MACE-MPA-0 (machine-learned potential) predicts that neutral In_Ga (site 2 of 2) in In4Ga3As7 (indium gallium arsenide) in P1, triclinic (28-site supercell, all Δμ = 0 relative to the elemental phases) has a formation energy E_f of 0.21 eV.

DFT (r2SCAN) predicts that In2Ga4AsSb5 in Pm has an a-axis length of 7.587 Å, a b lattice parameter of 4.387 Å, a lattice parameter c of 10.78 Å and a cell angle beta (conventional cell) of 90.05 degrees.

PET-OMat-S (machine-learned potential) predicts that a vanadium dopant on a Nb site in NbSi2 (niobium silicide) in P3112, trigonal (1-in-9 replacement) has a substitution energy E_sub of 0.39 eV.

PET-OMAD-S (machine-learned potential) gives neutral V_Cu (next to 1 As, 4 Cu and 4 Sb) in ordered Cu2Sb0.5As0.5 in P4mm, tetragonal (24-site supercell, all Δμ = 0 relative to the elemental phases) a formation energy E_f of 0.09 eV.